Calculated properties

TiHfO4 (F-43m), -0.5% biaxial strain in the (001) plane by DFT (LDA) → volume per atom 26 Å^3/atom
cubic tungsten trioxide, ε_biax = -0.75% in the (110) plane by DFT-PBEsol (remark: doubtful) → lowest zone-center optical phonon frequency (negative if imaginary) -309.1 1/cm
Sn2S3Se (P3m1), at 0.5 GPa by PBE+D3(BJ) (remark: without LO-TO splitting) → maximum zone-center phonon frequency (no LO-TO splitting) 336 1/cm
monoclinic Sn₂SSe₃ (P2/m), ε_biax = +2.4% in the (001) plane by PBE+D3(BJ) → lattice constant a 6.729 Å, unit-cell parameter b 3.891 Å, lattice parameter c 11.59 Å, mass per unit volume 5.542 g/cc, mean nearest-neighbor separation 2.709 Å, smallest first-neighbour distance of selenium 2.738 Å
orthorhombic BAlAsSb (Pmm2) by DFT (LDA) → B0 84 GPa
tetragonal germanium dioxide (P4₂/mnm), at the lattice parameters of TiO₂ by rigid-ion Morse (force field) → elastic modulus C44 92.13 GPa, Hill-averaged Poisson ratio 0.237, longitudinal wave velocity of the polycrystalline aggregate 7.223 km s⁻¹, S-wave velocity of the polycrystalline material 4.239 km s⁻¹, θD from the mean sound velocity 639.6 K [observed: unstrained GeO2 (rutile structure, P42/mnm): C44 161.5 GPa (298 K); unstrained GeO2 (rutile, P42/mnm): longitudinal speed of sound 8.56 km/s (293 K, Hill average of single-crystal elastic constants, ultrasonic pulse), transverse speed of sound 4.9 km/s (298 K), Debye temperature 773.3 K (293 K, from elastic constants, Hill average of single-crystal elastic constants, ultrasonic pulse); unstrained GeO2 (tetragonal, P42/mnm): Poisson's ratio 0.26 (isotropic average)]
cubic In₄Si₃O₁₂ (I4̄3d) by DFT-PBEsol → CBM effective mass 0.28 m_e
gray arsenic (R3̄m) by PBE+D3(BJ) → theoretical bandgap 0.0 eV [observed: As (amorphous): band gap 1.18 eV (300 K)]
monoclinic Ti₃NbO₈ (C2/m), ε_biax = -1.2% in the (001) plane by PET-OMat-S (machine-learned potential) → volume per atom 11 Å^3/atom
W₂SSe₃, 2D sheet by DFT-r2SCAN (remark: doubtful) → ionization potential 5.3 eV
Mg6ZnO7 (C2/m), +1% biaxial strain in the (100) plane by DFT-PBEsol → mh* (harmonic average over directions) 1.348 m_e, E_strain 1.986 meV atom⁻¹, half-trace of the in-plane stress tensor (compression negative) 3.656 GPa
trigonal PbSiN₂ (P3m1) by PBE+D3(BJ) → lattice constant a 3.119 Å, lattice parameter c 7.121 Å, mass per unit volume 7.290 g/cc, mean nearest-neighbor separation 1.886 Å, smallest first-neighbour distance of lead 2.244 Å, d_max from Pb to its first coordination shell 2.244 Å
hexagonal Sn₂Mo (P6₂22) by PET-OMAD-S (machine-learned potential) → elastic modulus C44 61.76 GPa, Hill-averaged Poisson ratio 0.277, longitudinal wave velocity of the polycrystalline aggregate 4.842 km s⁻¹, S-wave velocity of the polycrystalline material 2.688 km s⁻¹, θD from the mean sound velocity 333.6 K
monoclinic Ti₃HfO₈ (C2/m), +1.6% uniaxial strain parallel to [001] by GFN1-xTB (tight binding) → theoretical bandgap 1.4 eV
rhombohedral Sn₂CSi (R3m) by TPSS → density of states within about 0.2 eV of the Fermi energy 0.204 states/eV per atom, mean Fermi velocity ⟨vF⟩ 3.941 10⁵ m/s
L10 NiFe (P4/mmm) by MS2 → net magnetization 1.7 μB per atom [observed: Fe0.5Ni0.5 (alloy, Fm-3m): saturation moment per atom 1.56 μB (single crystal, 300 K, disordered, volume magnetization)]